Relaxed structures from a DFT study of these cases:
- a 2-atom W cluster on hydroxylated monoclinic HfO2(-111), with 2.3 terminal OH and 2.3 bridging OH per nm²
- a single W adatom on hydroxylated monoclinic HfO2(-111), with 2.3 terminal OH and 2.3 bridging OH per nm²
- a 3-atom W cluster on hydroxylated monoclinic HfO2(-111), with 2.3 terminal OH and 2.3 bridging OH per nm²
- a 4-atom W cluster on hydroxylated monoclinic HfO2(-111), with 2.3 terminal OH and 2.3 bridging OH per nm²
- a 5-atom W cluster on hydroxylated monoclinic HfO2(-111), with 2.3 terminal OH and 2.3 bridging OH per nm²
- a 6-atom W cluster on hydroxylated monoclinic HfO2(-111), with 2.3 terminal OH and 2.3 bridging OH per nm²

They can include metastable forms and reference structures, such as a clean host or a free molecule. Learned potentials proposed many of the starting structures, and made any amorphous part.

A slab (H12Hf36O78W, net moment 2 μB), relaxed in r2SCAN+rVV10 with the first 45 atoms held:
127
Lattice="11.8704 0 0 -4.9449 11.0328 0 0 0 29.8" pbc="T T F"
H 5.752 0.768 2.002
H 0.146 4.445 2.002
H 6.412 8.123 2.002
O 6.536 0.736 2.554
O 0.931 4.414 2.554
O 7.197 8.091 2.554
H 7.313 2.318 2.788
H 1.708 5.995 2.788
H -3.897 9.673 2.788
O 7.826 3.063 3.194
O 2.221 6.74 3.194
O -3.384 10.418 3.194
O 10.59 0.437 3.717
O 4.985 4.115 3.717
O -0.62 7.792 3.717
O 4.18 0.523 3.891
O -1.425 4.201 3.891
O 4.84 7.878 3.891
O 1.743 1.993 4.308
Hf 9.5 2.306 4.263
O 8.008 5.67 4.308
Hf 3.895 5.984 4.263
O 2.403 9.348 4.308
Hf -1.71 9.662 4.263
Hf 6.26 0.164 4.484
O 8.253 0.694 4.527
Hf 3.756 2.563 4.467
Hf 0.655 3.842 4.484
O 2.648 4.372 4.527
Hf -1.849 6.241 4.467
Hf 6.92 7.519 4.484
O -2.957 8.05 4.527
Hf 4.416 9.918 4.467
Hf 0.508 0.409 4.787
Hf 6.773 4.087 4.787
Hf 1.168 7.764 4.787
O 5.818 2.115 5.187
O 0.212 5.793 5.187
O 6.478 9.47 5.187
O -0.556 2.245 5.378
O 5.71 5.923 5.378
O 0.105 9.6 5.378
O 8.502 3.201 5.728
O 2.897 6.879 5.728
O -2.708 10.556 5.728
O 3.701 2.766 6.432
O -1.897 6.459 6.433
O 4.354 10.119 6.434
O 6.615 0.142 6.796
O 1.009 3.83 6.781
O 7.274 7.519 6.799
O 0.207 0.294 6.946
O 6.468 3.975 6.946
O 0.865 7.659 6.941
Hf 5.499 1.977 7.295
Hf -0.113 5.659 7.294
Hf 6.132 9.341 7.316
Hf -0.268 2.28 7.543
O 4.225 0.412 7.617
O -1.38 4.093 7.598
Hf 5.999 5.962 7.567
O 4.88 7.756 7.61
Hf 0.393 9.633 7.555
O 9.633 1.674 7.693
Hf 8.515 3.489 7.743
O 4.022 5.362 7.694
O -1.596 9.042 7.678
Hf -2.695 10.857 7.744
Hf 2.908 7.178 7.759
Hf 8.376 0.097 8.007
Hf 2.756 3.801 7.974
Hf -2.851 7.469 7.978
O 1.769 1.802 8.343
O 8.063 5.48 8.317
O 2.422 9.154 8.371
O 7.24 1.948 8.507
O 1.627 5.634 8.501
O -3.98 9.311 8.554
O 4.534 2.992 8.839
O -1.061 6.689 8.851
O 5.181 10.288 8.863
O -0.281 2.569 9.569
O 6.034 6.216 9.595
O 0.356 9.855 9.6
O 8.809 3.542 9.902
O 3.172 7.208 9.94
O -2.383 10.889 9.905
O 2.415 3.667 10.072
O -3.18 7.353 10.096
O 3.062 11.025 10.111
Hf 1.474 1.716 10.489
Hf 7.752 5.345 10.468
Hf 2.138 9.045 10.535
O 5.58 1.381 10.733
O -0.015 5.096 10.722
Hf -3.594 9.321 10.736
Hf 7.565 1.946 10.796
Hf 4.48 3.204 10.799
Hf 1.963 5.615 10.8
Hf -1.116 6.904 10.814
O 0.256 0.131 10.89
O 6.492 3.751 10.941
O 6.256 8.743 10.87
Hf 5.135 10.726 10.885
Hf -1.262 3.504 11.032
O 0.879 7.468 11.031
Hf 4.952 7.062 11.124
Hf -0.597 10.831 11.05
O 9.636 1.66 11.433
O 4.025 5.198 11.418
O -1.638 8.951 11.466
O 3.253 1.664 11.577
O -2.331 5.353 11.574
O 3.881 9.008 11.66
O 0.416 2.729 12.084
O 6.727 6.191 12.081
O 1.059 10.074 12.12
H 0.929 3.472 12.499
H 1.578 10.826 12.515
O 7.288 1.337 12.722
O 1.668 5.037 12.73
H 7.142 6.618 12.834
W 5.721 9.007 12.864
O 7.796 8.993 12.857
H 8.085 1.272 13.256
H 2.454 5.01 13.282
H -3.438 9.156 13.559

A slab (H12Hf36O78W), relaxed in r2SCAN+rVV10 with the first 45 atoms held:
127
Lattice="11.8704 0 0 -4.9449 11.0328 0 0 0 29.8" pbc="T T F"
H 5.752 0.768 2.002
H 0.146 4.445 2.002
H 6.412 8.123 2.002
O 6.536 0.736 2.554
O 0.931 4.414 2.554
O 7.197 8.091 2.554
H 7.313 2.318 2.788
H 1.708 5.995 2.788
H -3.897 9.673 2.788
O 7.826 3.063 3.194
O 2.221 6.74 3.194
O -3.384 10.418 3.194
O 10.59 0.437 3.717
O 4.985 4.115 3.717
O -0.62 7.792 3.717
O 4.18 0.523 3.891
O -1.425 4.201 3.891
O 4.84 7.878 3.891
O 1.743 1.993 4.308
Hf 9.5 2.306 4.263
O 8.008 5.67 4.308
Hf 3.895 5.984 4.263
O 2.403 9.348 4.308
Hf -1.71 9.662 4.263
Hf 6.26 0.164 4.484
O 8.253 0.694 4.527
Hf 3.756 2.563 4.467
Hf 0.655 3.842 4.484
O 2.648 4.372 4.527
Hf -1.849 6.241 4.467
Hf 6.92 7.519 4.484
O -2.957 8.05 4.527
Hf 4.416 9.918 4.467
Hf 0.508 0.409 4.787
Hf 6.773 4.087 4.787
Hf 1.168 7.764 4.787
O 5.818 2.115 5.187
O 0.212 5.793 5.187
O 6.478 9.47 5.187
O -0.556 2.245 5.378
O 5.71 5.923 5.378
O 0.105 9.6 5.378
O 8.502 3.201 5.728
O 2.897 6.879 5.728
O -2.708 10.556 5.728
O 3.711 2.773 6.438
O -1.909 6.426 6.436
O 4.349 10.145 6.434
O 6.628 0.138 6.79
O 1.004 3.834 6.81
O 7.265 7.509 6.789
O 0.203 0.314 6.937
O 6.458 3.974 6.947
O 0.873 7.652 6.948
Hf 5.515 1.957 7.297
Hf -0.127 5.659 7.298
Hf 6.12 9.369 7.326
Hf 5.996 5.968 7.543
Hf 0.408 9.645 7.547
O 4.231 0.405 7.582
Hf -0.282 2.284 7.585
O 4.871 7.764 7.59
O 9.632 1.706 7.703
O -1.383 4.098 7.686
O 4.011 5.347 7.688
Hf 2.913 7.182 7.745
O -1.569 9.025 7.668
Hf -2.688 10.819 7.717
Hf 8.477 3.496 7.753
Hf 8.397 0.121 8.049
Hf 2.775 3.781 7.974
Hf -2.867 7.483 7.976
O 1.796 1.774 8.307
O 8.007 5.496 8.346
O 2.427 9.153 8.369
O 7.23 1.929 8.508
O 1.618 5.622 8.549
O -3.97 9.324 8.489
O 4.542 2.931 8.894
O -1.051 6.685 8.853
O 5.198 10.345 8.863
O 5.934 6.222 9.583
O 0.407 9.979 9.595
O -0.203 2.541 9.663
O 8.713 3.544 9.866
O 3.199 7.176 9.88
O -2.337 10.878 9.872
O -3.194 7.395 10.044
O 2.407 3.643 10.08
O 8.056 0.001 10.171
Hf 1.54 1.595 10.362
Hf 7.674 5.391 10.508
Hf 2.149 9.033 10.499
Hf 1.968 5.61 10.701
Hf -1.125 6.964 10.805
O 6.245 8.725 10.796
Hf -3.65 9.293 10.815
O 0.302 0.115 10.938
Hf 7.665 1.991 10.914
Hf 4.498 3.211 10.851
Hf -1.389 3.627 10.949
O 0.011 5.161 10.892
O 6.447 3.844 11.043
O 0.925 7.471 10.999
Hf 5.108 10.525 11.01
O 5.601 1.436 11.079
Hf 4.976 7.142 11.078
Hf -0.587 10.84 11.075
O -1.544 8.965 11.433
O 3.931 5.251 11.496
O -2.397 5.479 11.491
O 3.182 1.666 11.597
O 3.861 8.893 11.597
O 6.65 6.394 12.124
O 1.073 9.992 12.146
H 7.176 7.15 12.51
O 7.992 8.63 12.72
H 1.611 10.602 12.666
W 9.625 1.739 12.805
O -0.805 3.062 12.777
O 1.583 4.728 12.801
H 0.761 4.203 12.945
O 10.211 -0.001 12.964
O 7.605 1.893 13.076
H -3.082 8.587 13.255
H 2.286 4.383 13.359
H 7.149 2.29 13.826

A slab (H12Hf36O78W, net moment 2 μB), relaxed in PBEsol with the first 45 atoms held:
127
Lattice="11.8704 0 0 -4.9449 11.0328 0 0 0 29.8" pbc="T T F"
H 5.752 0.768 2.002
H 0.146 4.445 2.002
H 6.412 8.123 2.002
O 6.536 0.736 2.554
O 0.931 4.414 2.554
O 7.197 8.091 2.554
H 7.313 2.318 2.788
H 1.708 5.995 2.788
H -3.897 9.673 2.788
O 7.826 3.063 3.194
O 2.221 6.74 3.194
O -3.384 10.418 3.194
O 10.59 0.437 3.717
O 4.985 4.115 3.717
O -0.62 7.792 3.717
O 4.18 0.523 3.891
O -1.425 4.201 3.891
O 4.84 7.878 3.891
O 1.743 1.993 4.308
Hf 9.5 2.306 4.263
O 8.008 5.67 4.308
Hf 3.895 5.984 4.263
O 2.403 9.348 4.308
Hf -1.71 9.662 4.263
Hf 6.26 0.164 4.484
O 8.253 0.694 4.527
Hf 3.756 2.563 4.467
Hf 0.655 3.842 4.484
O 2.648 4.372 4.527
Hf -1.849 6.241 4.467
Hf 6.92 7.519 4.484
O -2.957 8.05 4.527
Hf 4.416 9.918 4.467
Hf 0.508 0.409 4.787
Hf 6.773 4.087 4.787
Hf 1.168 7.764 4.787
O 5.818 2.115 5.187
O 0.212 5.793 5.187
O 6.478 9.47 5.187
O -0.556 2.245 5.378
O 5.71 5.923 5.378
O 0.105 9.6 5.378
O 8.502 3.201 5.728
O 2.897 6.879 5.728
O -2.708 10.556 5.728
O 3.703 2.77 6.43
O -1.895 6.467 6.432
O 4.355 10.123 6.432
O 6.616 0.146 6.797
O 1.01 3.835 6.78
O 7.273 7.521 6.802
O 0.211 0.296 6.942
O 6.473 3.976 6.944
O 0.869 7.661 6.938
Hf 5.499 1.973 7.288
Hf -0.115 5.656 7.287
Hf 6.131 9.338 7.309
Hf -0.264 2.284 7.54
O 4.223 0.412 7.61
O -1.384 4.094 7.585
Hf 6.003 5.964 7.568
O 4.878 7.756 7.604
Hf 0.398 9.637 7.554
O 9.635 1.678 7.7
Hf 8.511 3.491 7.744
O 4.022 5.366 7.698
O -1.592 9.045 7.687
Hf -2.699 10.859 7.745
Hf 2.903 7.181 7.759
Hf 8.379 0.103 8.008
Hf 2.758 3.808 7.974
Hf -2.849 7.476 7.983
O 1.764 1.804 8.344
O 8.063 5.481 8.32
O 2.418 9.156 8.375
O 7.24 1.948 8.509
O 1.625 5.636 8.502
O -3.978 9.313 8.553
O 4.536 2.987 8.832
O -1.062 6.684 8.848
O 5.181 10.288 8.855
O -0.281 2.592 9.561
O 6.034 6.213 9.593
O 0.359 9.865 9.599
O 8.807 3.543 9.904
O 3.169 7.211 9.939
O -2.383 10.892 9.908
O 2.42 3.673 10.061
O -3.178 7.362 10.096
O 3.066 11.027 10.106
Hf 1.472 1.725 10.489
Hf 7.75 5.344 10.47
Hf 2.141 9.05 10.543
O 5.584 1.392 10.744
O -0.013 5.109 10.732
Hf -3.584 9.333 10.731
Hf 7.57 1.951 10.786
Hf 4.478 3.204 10.79
Hf 1.966 5.621 10.788
Hf -1.117 6.905 10.808
O 0.253 0.14 10.881
O 6.256 8.745 10.859
Hf 5.136 10.736 10.871
Hf -1.254 3.508 11.035
O 6.495 3.752 10.957
O 0.881 7.472 11.039
Hf 4.949 7.058 11.119
Hf -0.586 10.832 11.054
O 9.636 1.666 11.435
O 4.017 5.198 11.422
O -1.641 8.957 11.47
O 3.258 1.672 11.565
O -2.329 5.36 11.564
O 3.895 9.003 11.673
O 0.426 2.751 12.07
O 6.718 6.188 12.082
O 1.073 10.095 12.11
H 0.954 3.539 12.463
H 1.611 10.892 12.481
O 7.301 1.255 12.697
O 1.672 4.96 12.705
H 7.122 6.69 12.81
W 5.72 9.013 12.82
O 7.776 9.006 12.855
H 8.128 1.148 13.2
H 2.489 4.897 13.226
H -3.462 9.181 13.57

A slab (H12Hf36O78W, net moment 2 μB), relaxed in rev-vdW-DF2 with the first 45 atoms held:
127
Lattice="11.8704 0 0 -4.9449 11.0328 0 0 0 29.8" pbc="T T F"
H 5.752 0.768 2.002
H 0.146 4.445 2.002
H 6.412 8.123 2.002
O 6.536 0.736 2.554
O 0.931 4.414 2.554
O 7.197 8.091 2.554
H 7.313 2.318 2.788
H 1.708 5.995 2.788
H -3.897 9.673 2.788
O 7.826 3.063 3.194
O 2.221 6.74 3.194
O -3.384 10.418 3.194
O 10.59 0.437 3.717
O 4.985 4.115 3.717
O -0.62 7.792 3.717
O 4.18 0.523 3.891
O -1.425 4.201 3.891
O 4.84 7.878 3.891
O 1.743 1.993 4.308
Hf 9.5 2.306 4.263
O 8.008 5.67 4.308
Hf 3.895 5.984 4.263
O 2.403 9.348 4.308
Hf -1.71 9.662 4.263
Hf 6.26 0.164 4.484
O 8.253 0.694 4.527
Hf 3.756 2.563 4.467
Hf 0.655 3.842 4.484
O 2.648 4.372 4.527
Hf -1.849 6.241 4.467
Hf 6.92 7.519 4.484
O -2.957 8.05 4.527
Hf 4.416 9.918 4.467
Hf 0.508 0.409 4.787
Hf 6.773 4.087 4.787
Hf 1.168 7.764 4.787
O 5.818 2.115 5.187
O 0.212 5.793 5.187
O 6.478 9.47 5.187
O -0.556 2.245 5.378
O 5.71 5.923 5.378
O 0.105 9.6 5.378
O 8.502 3.201 5.728
O 2.897 6.879 5.728
O -2.708 10.556 5.728
O 3.697 2.765 6.446
O -1.901 6.461 6.447
O 4.349 10.12 6.448
O 6.619 0.141 6.813
O 1.013 3.831 6.796
O 7.277 7.519 6.816
O 0.207 0.291 6.962
O 6.468 3.972 6.962
O 0.865 7.656 6.957
Hf 5.499 1.975 7.31
Hf -0.114 5.658 7.309
Hf 6.131 9.34 7.332
O 4.222 0.409 7.641
Hf -0.265 2.279 7.568
O -1.384 4.091 7.617
Hf 6.002 5.96 7.594
O 4.877 7.754 7.629
Hf 0.396 9.632 7.583
O 9.633 1.667 7.712
O 4.022 5.356 7.713
O -1.596 9.036 7.695
Hf 8.508 3.482 7.762
Hf 2.901 7.172 7.779
Hf -2.701 10.85 7.763
Hf 8.375 0.091 8.041
Hf 2.755 3.796 8.007
Hf -2.852 7.464 8.012
O 1.767 1.797 8.378
O 8.063 5.475 8.351
O 2.42 9.149 8.408
O 7.235 1.941 8.544
O 1.621 5.629 8.538
O -3.985 9.305 8.593
O 4.538 2.983 8.876
O -1.057 6.682 8.89
O 5.184 10.278 8.9
O -0.289 2.567 9.607
O 6.026 6.207 9.636
O 0.349 9.845 9.644
O 8.813 3.534 9.941
O -2.379 10.88 9.945
O 3.177 7.2 9.981
O 2.416 3.662 10.117
O -3.182 7.348 10.144
O 3.061 11.017 10.161
Hf 1.475 1.709 10.536
Hf 7.751 5.335 10.516
Hf 2.142 9.036 10.59
O 5.581 1.37 10.784
Hf 4.478 3.191 10.848
O -0.014 5.088 10.772
Hf -3.592 9.317 10.794
O 0.252 0.127 10.941
Hf 7.567 1.939 10.855
Hf 1.966 5.609 10.862
Hf -1.117 6.894 10.866
O 6.249 8.736 10.933
Hf 5.134 10.719 10.935
O 6.491 3.745 11.001
Hf -1.261 3.493 11.094
O 0.88 7.463 11.098
Hf -0.597 10.816 11.116
Hf 4.95 7.047 11.189
O 9.634 1.652 11.504
O 4.021 5.184 11.491
O -1.644 8.941 11.541
O 3.251 1.653 11.644
O -2.333 5.344 11.64
O 3.88 8.99 11.747
O 0.421 2.72 12.147
O 6.729 6.176 12.146
O 1.065 10.066 12.189
H 0.938 3.477 12.568
H 1.588 10.834 12.588
O 7.281 1.323 12.793
O 1.66 5.019 12.802
H 7.141 6.608 12.91
W 5.71 9.009 12.927
O 7.783 9.007 12.935
H 8.085 1.254 13.335
H 2.453 4.989 13.362
H -3.447 9.179 13.645

A slab (H12Hf36O78W2), relaxed in r2SCAN+rVV10 with the first 45 atoms held:
128
Lattice="11.8704 0 0 -4.9449 11.0328 0 0 0 29.8" pbc="T T F"
H 5.752 0.768 2.002
H 0.146 4.445 2.002
H 6.412 8.123 2.002
O 6.536 0.736 2.554
O 0.931 4.414 2.554
O 7.197 8.091 2.554
H 7.313 2.318 2.788
H 1.708 5.995 2.788
H -3.897 9.673 2.788
O 7.826 3.063 3.194
O 2.221 6.74 3.194
O -3.384 10.418 3.194
O 10.59 0.437 3.717
O 4.985 4.115 3.717
O -0.62 7.792 3.717
O 4.18 0.523 3.891
O -1.425 4.201 3.891
O 4.84 7.878 3.891
O 1.743 1.993 4.308
Hf 9.5 2.306 4.263
O 8.008 5.67 4.308
Hf 3.895 5.984 4.263
O 2.403 9.348 4.308
Hf -1.71 9.662 4.263
Hf 6.26 0.164 4.484
O 8.253 0.694 4.527
Hf 3.756 2.563 4.467
Hf 0.655 3.842 4.484
O 2.648 4.372 4.527
Hf -1.849 6.241 4.467
Hf 6.92 7.519 4.484
O -2.957 8.05 4.527
Hf 4.416 9.918 4.467
Hf 0.508 0.409 4.787
Hf 6.773 4.087 4.787
Hf 1.168 7.764 4.787
O 5.818 2.115 5.187
O 0.212 5.793 5.187
O 6.478 9.47 5.187
O -0.556 2.245 5.378
O 5.71 5.923 5.378
O 0.105 9.6 5.378
O 8.502 3.201 5.728
O 2.897 6.879 5.728
O -2.708 10.556 5.728
O 3.696 2.771 6.436
O -1.915 6.445 6.433
O 4.372 10.123 6.431
O 6.61 0.154 6.783
O 1.009 3.827 6.798
O 7.279 7.5 6.798
O 0.213 0.298 6.944
O 6.463 3.975 6.935
O 0.871 7.659 6.949
Hf 5.487 1.98 7.293
Hf -0.131 5.666 7.311
Hf 6.166 9.327 7.298
Hf -0.267 2.279 7.546
Hf 5.995 5.956 7.544
O 4.219 0.417 7.615
O -1.384 4.082 7.612
O 4.888 7.77 7.616
Hf 0.39 9.641 7.574
O 9.627 1.682 7.663
Hf 8.508 3.495 7.747
O 4.01 5.36 7.665
Hf 2.908 7.174 7.741
O -1.576 9.037 7.698
Hf -2.693 10.845 7.755
Hf 8.369 0.126 7.962
Hf 2.751 3.799 7.986
Hf -2.826 7.457 8.012
O 2.458 9.164 8.327
O 1.775 1.794 8.366
O 8.012 5.462 8.358
O 7.225 1.95 8.5
O 1.629 5.64 8.522
O -3.957 9.301 8.517
O -1.077 6.637 8.848
O 5.223 10.361 8.84
O 4.539 3.01 8.857
O -0.286 2.513 9.585
O 5.94 6.186 9.585
O 0.428 9.969 9.593
O 8.787 3.487 9.897
O 3.2 7.209 9.915
O -2.398 10.895 9.957
O 8.06 0.005 10.062
O 2.406 3.691 10.095
O -3.206 7.29 10.115
Hf 2.179 9.081 10.444
Hf 1.468 1.68 10.506
Hf 7.695 5.338 10.502
O 6.273 8.741 10.738
O 5.596 1.437 10.776
Hf 7.59 1.932 10.789
Hf 4.48 3.251 10.817
O -0.009 5.042 10.768
Hf 1.965 5.641 10.767
Hf -3.616 9.267 10.823
Hf 5.178 10.572 10.8
Hf -1.209 6.757 10.903
O 0.874 7.537 10.894
O 0.254 0.088 11.017
O 6.493 3.773 11.023
Hf -1.284 3.428 11.053
Hf 5.004 7.159 11.054
Hf -0.608 10.921 11.073
O -1.493 8.878 11.277
O 9.664 1.565 11.423
O 3.988 5.266 11.449
O 3.959 9.029 11.542
O 3.255 1.724 11.566
O 9.46 5.201 11.575
O 0.411 2.686 12.118
O 6.667 6.388 12.098
O 1.268 10.147 12.088
H 7.21 7.115 12.509
H 1.75 10.941 12.522
H 0.902 3.39 12.579
O 7.328 1.308 12.728
O -3.8 8.631 12.713
O 1.62 5.299 12.837
W -0.017 8.479 12.805
H 8.112 1.277 13.284
H 2.461 5.278 13.313
H -3.018 8.523 13.281
W 0.087 6.619 13.908

A slab (H12Hf36O78W2), relaxed in r2SCAN+rVV10 with the first 45 atoms held:
128
Lattice="11.8704 0 0 -4.9449 11.0328 0 0 0 29.8" pbc="T T F"
H 5.752 0.768 2.002
H 0.146 4.445 2.002
H 6.412 8.123 2.002
O 6.536 0.736 2.554
O 0.931 4.414 2.554
O 7.197 8.091 2.554
H 7.313 2.318 2.788
H 1.708 5.995 2.788
H -3.897 9.673 2.788
O 7.826 3.063 3.194
O 2.221 6.74 3.194
O -3.384 10.418 3.194
O 10.59 0.437 3.717
O 4.985 4.115 3.717
O -0.62 7.792 3.717
O 4.18 0.523 3.891
O -1.425 4.201 3.891
O 4.84 7.878 3.891
O 1.743 1.993 4.308
Hf 9.5 2.306 4.263
O 8.008 5.67 4.308
Hf 3.895 5.984 4.263
O 2.403 9.348 4.308
Hf -1.71 9.662 4.263
Hf 6.26 0.164 4.484
O 8.253 0.694 4.527
Hf 3.756 2.563 4.467
Hf 0.655 3.842 4.484
O 2.648 4.372 4.527
Hf -1.849 6.241 4.467
Hf 6.92 7.519 4.484
O -2.957 8.05 4.527
Hf 4.416 9.918 4.467
Hf 0.508 0.409 4.787
Hf 6.773 4.087 4.787
Hf 1.168 7.764 4.787
O 5.818 2.115 5.187
O 0.212 5.793 5.187
O 6.478 9.47 5.187
O -0.556 2.245 5.378
O 5.71 5.923 5.378
O 0.105 9.6 5.378
O 8.502 3.201 5.728
O 2.897 6.879 5.728
O -2.708 10.556 5.728
O 3.69 2.761 6.44
O -1.903 6.444 6.434
O 4.365 10.125 6.431
O 6.606 0.154 6.802
O 1.014 3.826 6.795
O 7.276 7.509 6.786
O 0.202 0.297 6.936
O 6.472 3.977 6.942
O 0.865 7.649 6.946
Hf 5.464 1.992 7.328
Hf -0.102 5.653 7.296
Hf 6.155 9.334 7.294
Hf -0.272 2.281 7.532
Hf 5.996 5.957 7.542
O 4.222 0.404 7.636
O -1.379 4.093 7.611
O 4.884 7.771 7.601
Hf 0.394 9.633 7.568
O 9.619 1.681 7.661
Hf 8.517 3.504 7.737
O 4.025 5.359 7.677
Hf 2.909 7.167 7.747
O -1.585 9.037 7.679
Hf -2.694 10.848 7.755
Hf 8.361 0.11 7.969
Hf 2.782 3.784 8.021
Hf -2.846 7.475 7.98
O 8.038 5.48 8.34
O 2.447 9.15 8.332
O 1.74 1.794 8.354
O 7.244 1.958 8.512
O 1.637 5.621 8.52
O -3.971 9.315 8.509
O -1.058 6.677 8.845
O 5.206 10.358 8.847
O 4.532 2.985 8.881
O -0.335 2.506 9.581
O 5.996 6.256 9.565
O 0.393 9.835 9.604
O 8.811 3.527 9.898
O 3.198 7.209 9.912
O -2.407 10.906 9.948
O 2.406 3.638 10.12
O -3.186 7.339 10.078
O 3.073 11.01 10.077
Hf 1.396 1.681 10.472
Hf 7.736 5.381 10.482
Hf 2.133 9.011 10.486
O 5.569 1.367 10.703
Hf 7.552 1.942 10.696
O -0.028 5.048 10.741
O 6.258 8.761 10.748
Hf 1.973 5.596 10.805
Hf -1.115 6.883 10.806
Hf -3.617 9.288 10.806
Hf 5.136 10.565 10.809
O 6.51 3.796 10.879
O 0.211 0.099 11.011
Hf 4.479 3.26 10.964
Hf -1.29 3.473 11.05
Hf 5.005 7.165 11.03
O 0.902 7.419 11.007
Hf -0.596 10.804 11.11
O 9.565 1.571 11.441
O 4.047 5.293 11.396
O -1.554 8.894 11.388
O 3.13 1.658 11.644
O -2.357 5.336 11.576
O 3.927 9.022 11.573
O 0.375 2.702 12.105
O 6.676 6.381 12.096
O 1.127 9.973 12.087
H 0.9 3.467 12.479
H 7.195 7.123 12.502
O 1.7 4.941 12.718
O 7.969 8.701 12.734
H 1.539 10.603 12.694
O 7.233 1.656 12.822
H 8.064 1.617 13.311
H 2.491 4.819 13.254
H -3.103 8.667 13.268
W 3.736 1.514 13.578
W 5.561 2.638 13.646

A slab (H12Hf36O78W2), relaxed in r2SCAN+rVV10 with the first 45 atoms held:
128
Lattice="11.8704 0 0 -4.9449 11.0328 0 0 0 29.8" pbc="T T F"
H 5.752 0.768 2.002
H 0.146 4.445 2.002
H 6.412 8.123 2.002
O 6.536 0.736 2.554
O 0.931 4.414 2.554
O 7.197 8.091 2.554
H 7.313 2.318 2.788
H 1.708 5.995 2.788
H -3.897 9.673 2.788
O 7.826 3.063 3.194
O 2.221 6.74 3.194
O -3.384 10.418 3.194
O 10.59 0.437 3.717
O 4.985 4.115 3.717
O -0.62 7.792 3.717
O 4.18 0.523 3.891
O -1.425 4.201 3.891
O 4.84 7.878 3.891
O 1.743 1.993 4.308
Hf 9.5 2.306 4.263
O 8.008 5.67 4.308
Hf 3.895 5.984 4.263
O 2.403 9.348 4.308
Hf -1.71 9.662 4.263
Hf 6.26 0.164 4.484
O 8.253 0.694 4.527
Hf 3.756 2.563 4.467
Hf 0.655 3.842 4.484
O 2.648 4.372 4.527
Hf -1.849 6.241 4.467
Hf 6.92 7.519 4.484
O -2.957 8.05 4.527
Hf 4.416 9.918 4.467
Hf 0.508 0.409 4.787
Hf 6.773 4.087 4.787
Hf 1.168 7.764 4.787
O 5.818 2.115 5.187
O 0.212 5.793 5.187
O 6.478 9.47 5.187
O -0.556 2.245 5.378
O 5.71 5.923 5.378
O 0.105 9.6 5.378
O 8.502 3.201 5.728
O 2.897 6.879 5.728
O -2.708 10.556 5.728
O 3.7 2.767 6.432
O -1.909 6.448 6.435
O 4.369 10.133 6.432
O 6.61 0.145 6.794
O 1.007 3.83 6.78
O 7.28 7.516 6.798
O 0.201 0.293 6.945
O 6.472 3.98 6.937
O 0.862 7.654 6.946
Hf 5.493 1.975 7.293
Hf -0.115 5.655 7.288
Hf 6.153 9.336 7.296
Hf -0.268 2.278 7.54
Hf 5.995 5.96 7.542
O 4.228 0.412 7.617
O -1.383 4.087 7.607
O 4.882 7.767 7.586
Hf 0.385 9.632 7.59
O 9.63 1.672 7.698
O 4.024 5.362 7.686
Hf 2.904 7.178 7.749
O -1.597 9.036 7.683
Hf 8.511 3.489 7.75
Hf -2.691 10.858 7.756
Hf 8.351 0.111 7.984
Hf 2.756 3.797 7.978
Hf -2.852 7.478 7.998
O 1.765 1.803 8.335
O 2.437 9.154 8.346
O 8.033 5.469 8.352
O 7.231 1.953 8.502
O 1.628 5.628 8.503
O -3.976 9.322 8.551
O 4.558 3.011 8.84
O -1.066 6.664 8.842
O 5.176 10.292 8.856
O -0.27 2.557 9.573
O 6.003 6.278 9.573
O 0.361 9.829 9.618
O 8.805 3.522 9.92
O 3.206 7.192 9.912
O -2.358 10.933 9.917
O 2.442 3.663 10.071
O -3.194 7.348 10.098
O 3.074 11.027 10.083
Hf 1.442 1.683 10.492
Hf 7.752 5.373 10.49
Hf 2.102 9.026 10.502
O 0 5.043 10.742
O 0.184 0.114 10.835
O 5.576 1.441 10.809
Hf 7.582 1.929 10.814
Hf 4.526 3.271 10.796
Hf 1.992 5.6 10.794
Hf -1.104 6.847 10.799
Hf -3.591 9.353 10.803
Hf 5.12 10.569 10.806
O 6.297 8.78 10.935
Hf -1.27 3.458 11.038
O 6.513 3.804 10.96
Hf 5.006 7.163 11.045
O 0.908 7.415 11.03
Hf -0.606 10.872 11.165
O 9.669 1.565 11.404
O 4.07 5.276 11.422
O -1.55 8.828 11.387
O -2.341 5.326 11.574
O 3.919 9.001 11.557
O 3.25 1.803 11.674
O 0.411 2.719 12.121
O 6.683 6.343 12.112
O 1.181 10.057 12.082
H 0.929 3.504 12.474
H 7.261 7.001 12.541
H 1.657 10.787 12.545
O 1.714 4.947 12.716
O 7.342 1.401 12.751
O -3.643 8.656 12.861
H 8.133 1.385 13.296
H 2.504 4.913 13.262
W 2.459 0.884 13.376
H 7.497 9.012 13.379
W -1.921 9.838 13.418
